DFT results

## a-InGaZnO4 at a low density of 5.24 g/cm³, O atom (neighbours Ga at 1.83 Å (which has 4 O), Ga at 1.85 Å (4 O), Zn at 1.94 Å (4 O)), defect-free, quenched sample 6, 1 eV broadening, energy scale calibrated to ZnO's measured peak
LAK with a full core hole on r²SCAN geometries results
remark: not checked against measurements; a learned potential made the glass
σ_abs at the only O K-edge peak: 1.27 Mb

## amorphous In-Zn oxide (In:Zn = 1:2), O atom (of a hydroxyl; neighbours Zn at 2.04 Å (which has 4 O), In at 2.17 Å (6 O), In at 2.24 Å (5 O); H at 0.979 Å; 0.98 Å from the defect) at interstitial H (charge +1; as a hydroxyl; nearest metals Zn at 2.5 Å, In at 2.5 Å, In at 2.7 Å, In at 2.7 Å and In at 2.8 Å), 1 eV broadening, energy scale calibrated to ZnO's measured peak
r²SCAN with half a core hole results
remark: not checked against measurements; a learned potential made the glass
peak absorption cross section at the oxygen K edge (1st peak out of 3): 0.78 Mb
cross section at the 2nd of 3 maxima in the O K-edge NEXAFS: 1.39 Mb
O K-edge XANES peak cross-section (peak 3 of 3): 0.41 Mb